4H-SiC (space group P6_3mc, #186), defect pair of a Ti substitutional on Si and a C interstitial, 4H polytype, charge +1, spin 1/2, on the quasi-cubic site of Si, about Cs symmetry, nucleus: Si with 4 C at 1.78 to 1.86 Å, 2.79 Å from the atom with the most spin by PBEsol on HSE06 geometries (remark: this charge is never the stable one) → spin-up minus spin-down electron count in the atom's Voronoi cell 0.044 electrons
monoclinic HfO2 (space group P21/c), Nb on Hf's site next to Zr on Hf's site, charge 0, spin 1/2, about C1 symmetry, nucleus: Hf with 7 O at 2.04 to 2.26 Å, 3.29 Å from the atom with the most spin by r²SCAN on HSE06 geometries → spin-up minus spin-down electron count in the atom's Voronoi cell 0.001 electrons
hexagonal La2O3, defect pair of a Si substitutional on La and an interstitial H atom, charge +1, spin 1/2, about C1 symmetry, nucleus: La with 7 O at 2.34 to 2.80 Å, 3.85 Å from the atom with the most spin by PBEsol on HSE06 geometries (remark: this charge is never the stable one; probably depends on the cell's size) → spin-up minus spin-down electron count in the atom's Voronoi cell 0.009 electrons
GaP, defect pair of a N substitutional on P and a Si substitutional on Ga, charge 0, spin 1/2, about Cs symmetry, nucleus: Ga with 4 P at 2.35 to 2.41 Å, 4.07 Å from the atom with the most spin, mean of 2 alike by DD-PBE0 on HSE06 geometries (remark: probably depends on the cell's size) → spin-up minus spin-down electron count in the atom's Voronoi cell 0.026 electrons
monoclinic ZrO2 (space group P21/c), Cl on O's site next to La on Zr's site, charge +1, spin 1/2, on the O site with 3 Zr at a mean 2.09 Å, about C1 symmetry, nucleus: Cl with 2 O at 2.35 to 2.68 Å, 3 Zr at 2.49 to 2.97 Å and 1 La at 2.84 Å, part of the defect, 2.35 Å from the atom with the most spin by r²SCAN on HSE06 geometries (remark: this charge is never the stable one) → spin-up minus spin-down electron count in the atom's Voronoi cell 0.157 electrons
rutile SnO2 (space group P42/mnm), Ni on Sn's site, charge +1, spin 1/2, about C2v symmetry, nucleus: Sn with 6 O at 2.05 to 2.09 Å, 3.63 Å from the atom with the most spin, mean of 2 alike by r²SCAN on HSE06 geometries → spin-up minus spin-down electron count in the atom's Voronoi cell -0.001 electrons
Si, defect pair of a substitutional Sb atom and a substitutional Te atom, charge 0, spin 1/2, about C3v symmetry, nucleus: Si with 3 Si at 2.33 to 2.34 Å and 1 Te at 2.57 Å, with the most spin, mean of 3 alike by HSE (remark: the cell is far too small for this state) → spin-up minus spin-down electron count in the atom's Voronoi cell 0.090 electrons, atomic s spin population ρ_s (PAW sphere) 0.002 electrons, spin-up minus spin-down p occupation in the atom's PAW sphere 0.030 electrons
ordered Hf0.5Zr0.5O2 (space group Pc, #7), defect pair of an Al substitutional on Zr and a Ti substitutional on Hf, polar orthorhombic phase, Hf and Zr in alternate (001) planes, charge 0, spin 1/2, about C1 symmetry, nucleus: Zr with 7 O at 2.03 to 2.30 Å, 3.69 Å from the atom with the most spin by PBEsol on HSE06 geometries (remark: a lower, rearranged state exists) → spin-up minus spin-down electron count in the atom's Voronoi cell -0.001 electrons
HfSiO4 (space group I41/amd), Al on Si's site next to B on Si's site, charge -1, spin 1/2, about Cs symmetry, nucleus: Si with 4 O at 1.63 to 1.64 Å, 4.15 Å from the atom with the most spin by PBEsol on HSE06 geometries → spin-up minus spin-down electron count in the atom's Voronoi cell 0.000 electrons
cubic diamond (C), defect pair of a substitutional Al atom and a substitutional S atom, charge 0, spin 1/2, about Cs symmetry, nucleus: C with 4 C at 1.53 to 1.55 Å, 3.02 Å from the atom with the most spin, mean of 2 alike by r²SCAN on HSE06 geometries → spin-up minus spin-down electron count in the atom's Voronoi cell 0.005 electrons
diamond-cubic Ge (space group Fd-3m), C on Ge's site next to S on Ge's site, at the measured lattice, charge +1, spin 1/2, about C3v symmetry, nucleus: Ge with 4 Ge at 2.45 Å, 5.76 Å from the atom with the most spin, mean of 3 alike by r²SCAN on HSE06 geometries → spin-up minus spin-down electron count in the atom's Voronoi cell 0.015 electrons